PBEsol + dilute-defect thermodynamics with r2SCAN vibrations run on Al3Zr4 (space group P6/mmm), missing zirconium atom (VZr), site of multiplicity 2 and symmetry 6mm (remark: the same calculation in r2SCAN missed its lab check on diffusion in compounds) finished: log10 c_eq (per lattice site) at 400 °C, stoichiometric composition = -16.1, lg c_d at thermal equilibrium, 400 °C, +0.2 at.% Al off stoichiometry, c_d per lattice site = -13.1, lg c_d at thermal equilibrium, 400 °C, +0.2 at.% Zr off stoichiometry, c_d per lattice site = -19.1
RPBE + dilute-defect thermodynamics with r2SCAN vibrations run on TaAl3 (space group I4/mmm), aluminum self-interstitial (Al_{i}), Al-Al dumbbell on Al's site, oriented about ⟨001⟩, D022 structure (remark: not checked against measurements) finished: log10 c_eq (per lattice site) at 400 °C, stoichiometric composition = -27.6, lg c_d at thermal equilibrium, 400 °C, +0.2 at.% Al off stoichiometry, c_d per lattice site = -25.7, lg c_d at thermal equilibrium, 400 °C, +0.2 at.% Ta off stoichiometry, c_d per lattice site = -29.0
PBEsol + dilute-defect thermodynamics with r2SCAN vibrations run on Al2Pt (space group Fm-3m), platinum self-interstitial (Pt_{i}), in an open site, not as a dumbbell, lowest such form found (remark: not checked against measurements) finished: log10 c_eq (per lattice site) at 400 °C, stoichiometric composition = -3.6, lg c_d at thermal equilibrium, 400 °C, +0.2 at.% Al off stoichiometry, c_d per lattice site = -5.8, lg c_d at thermal equilibrium, 400 °C, +0.2 at.% Pt off stoichiometry, c_d per lattice site = -2.5
RPBE + dilute-defect thermodynamics with r2SCAN vibrations run on LaSi2 (space group I41/amd), lanthanum-on-silicon antisite defect (LaSi) (remark: not checked against measurements) finished: log10 c_eq (per lattice site) at 400 °C, stoichiometric composition = -37.9, lg c_d at thermal equilibrium, 400 °C, +0.2 at.% La off stoichiometry, c_d per lattice site = -27.9, lg c_d at thermal equilibrium, 400 °C, +0.2 at.% Si off stoichiometry, c_d per lattice site = -42.6